* H-passivated Si(001)-2×1, band of the Ge-H stretch of GeH2 bonded to two Si (the higher in wavenumber of 2 such; one mode per cell) at the reacting site before the step H* + H* → H2(g) (with both atoms from the first of two neighbouring top atoms that aren't dimerised (SiH-H and GeH-H); each site atom also has an outer H), A_cell = 2.4 nm²: r²SCAN+rVV10 (remark: not checked against measurements; this method's intensities are noisy on Si and Ge, and weak ones by twofold or more) IR intensity per cell from the dynamic dipole normal to the surface 9.4 km/mol
* SiO₂ (amorphous, surface OH: 4.1 nm⁻²), band of the N-C stretch of CH2 bonded to C and N (mixed with the rock of CH3 bonded to C; C-C stretch of CH3 bonded to C; one mode per cell) at the reacting site after the step O-H* + Hf(NEtMe)4 → O-Hf(NEtMe)3* + HNEtMe, A_cell = 1.5 nm²: r²SCAN+rVV10 (remark: not checked against measurements; one small patch, and a learned potential made the glass; the product may have lower forms) IR intensity per cell from the dynamic dipole normal to the surface 10 km/mol
* β-Si₃N₄(0001) with 6.0 NH₂/nm² and 6.0 NH/nm², band of the bend of NH bonded to two Si (the higher in wavenumber of 2 such; one mode per cell) at the reacting site before the step N-H* + SiMe2(NMe2)2 → N-SiMe(NMe2)2* + CH4, A_cell = 1.5 nm²: r²SCAN+rVV10 (remark: not checked against measurements) IR intensity per cell from the dynamic dipole normal to the surface 9.3 km/mol